DFT results

Calculations on Se at the I position in a sheet of RhClI<sub>2</sub> (1-in-16 replacement) with hybrid DFT (HSE06) yield an energy of substitution of 0.70 eV.